First-principles data

compound  case  theory  remark  result
MoF₆ + Al(CH₃)₃ → Mo(CH₃)F₅ + Al(CH₃)₂F (gas-phase ligand exchange)  -  r²SCAN-D4//ωB97X-D3(BJ)  not checked against measurements  ΔH‡ (298 K, singlet path, vs. separated reactants) -12.1 kJ/mol
breaking of the Si–H bond in Si(OH)₂F-H by aqueous HF₂⁻  microsolvated by 3 extra waters, 1 mol/L etchant, associative route  LC-ωPBE-D3(BJ)/SMD//B3LYP-D4  this method missed its lab check; the change with temperature is unreliable  per-bond log10 TST rate (rate in s⁻¹) for 1 M etchant at T = 80 °C 1.9
silicon-doped wurtzite GaN (6.25% of the cation sites) with 2.08% compensating cation vacancies  zero stress, one Ga₄₄Si₃N₄₈ special quasirandom structure (SQS), single-domain  GGA-PBEsol  not checked against measurements  piezoelectric tensor element e33 0.78 C/m²; piezoelectric tensor element e31 -0.41 C/m²; piezoelectric tensor element e15 -0.30 C/m²; effective e31 of a clamped film -0.60 C/m²
near-interfacial V_O in an amorphous HfO₂/In₂O₃ bilayer, both layers amorphous  1.6 Å into the amorphous In2O3 from interface 2, total charge +1, reaction: H in the O vacancy → the vacancy + H on a nearby anion  HISS  one path at one site in one model; an end point may not be fully relaxed; not checked against measurements  E_a,fwd 0.99 eV
amorphous Al₂O₃ with 7.2×10¹⁴ OH/cm²  reaction O-[C3H9Si]* + MoO2Cl2 → O-MoOCl2(O[C3H9Si])* at a full inhibitor layer of chlorotrimethylsilane (bound by SiMe3Cl + H* → SiC3H9* + HCl; 2.7 per nm²), surface cell area 1.11 nm², p = 10 Pa  transition-state theory on r²SCAN+rVV10  not checked against measurements; one patch of a glass that a learned potential made; the product can fall back, so it assumes a further step that takes 1 s; the slab has a lower form; with estimated vibrations  log10 of the net rate per site in s⁻¹ at 250 °C, ignoring competing reactions -9.8; log10 of the net rate per site in s⁻¹ at 400 °C, ignoring competing reactions -10.6; log10 of the net rate per site in s⁻¹ at 550 °C, ignoring competing reactions -11.3
reaction CHCHCHCHCH* + O* → CHCHCCHCH* + OH* on the Ni(111) surface  -  rev-vdW-DF2  -  stretched C-H bond length in the TS geometry (bond breaking) 1.41 Å; transition-state H–O distance for the bond being formed 1.30 Å; ν_imag of the transition state (magnitude, slab frozen) 1493 cm-1; net atomic Bader charges summed over the adsorbate in the transition state -1.61 e; zero-point energy correction to the forward activation energy -0.16 eV
adsorbed Ta(HCl)(NH)Cl₂ on ε-TaN(101̄1) (N termination)  -  rev-vdW-DF2  some starts fell apart, so it may be short-lived  shortest Ta–N bond length between adsorbate and surface 2.12 Å; shortest bond from adsorbate Ta to surface Ta 2.79 Å; shortest Cl–Ta bond length between adsorbate and surface 2.54 Å; shortest N–Ta bond length between adsorbate and surface 2.16 Å; r_max(Ta–Cl), adsorbate-internal bonds 2.95 Å; d_Cl–H of the adsorbed species 1.32 Å
low-density a-InGaZnO₄ model with ρ = 5.24 g·cm⁻³  Ga atom (bonded to 4 O at 1.83 to 1.86 Å), undefected host, quenched structure no. 8  LAK on r²SCAN geometries  such values missed their lab check; a learned potential made the glass  C_Q(⁷¹Ga) -12.3 MHz
InP(110) (clean surface)  reacted HBr (split into Br (on In) and H (on P)), adsorbed at an areal density of 0.68/nm²  r²SCAN on r²SCAN+rVV10 geometries  other products may be lower  vacuum level (VL) shift due to the adsorbate, referenced to the adsorbate-free surface 0.31 eV
CHCNCH adsorbed on Ru(10-11)  -  optB88-vdW//rev-vdW-DF2  the same calculation in rev-vdW-DF2 missed its lab check  formation energy referenced to gas-phase CH₄, NH₃ and H₂ 3.54 eV
ZnF₂(110) facet  ligand transfer F* + SiCl4 → Cl* + SiFCl3, which hands Cl to a top Zn atom (originally bonded to 5 F), lateral cell area of 1.65 nm²  HSE06-D3(BJ)//r²SCAN+rVV10  not checked against measurements  adsorption energy of the unreacted molecule (negative = exothermic) -0.76 eV; overall reaction energy, separated reactants to separated products -0.73 eV; energy change from the separated reactants to the products as adsorbed, desorption not included -0.96 eV; desorption energy of the volatile product 0.23 eV
a vacancy of N at the 180° domain wall on (21-30) in wurtzite AlN  an IDB* with a kink every 2½ cells, whose step moves those kinks, at +2% biaxial strain across the polar axis, charge +1, one defect per 82 Å² of wall  PBEsol on r²SCAN+rVV10 geometries  not checked against measurements; uncorrected for its images' field, which can attract the wall  activation energy of the single wall step that crosses the defect, taken in the easier direction 0.432 eV; activation energy for the domain wall to step through the defect (harder direction) 0.432 eV; maximum cumulative energy rise as the domain wall passes the defect, easier direction 0.924 eV; overall migration barrier of the domain wall past the defect in the harder direction 0.948 eV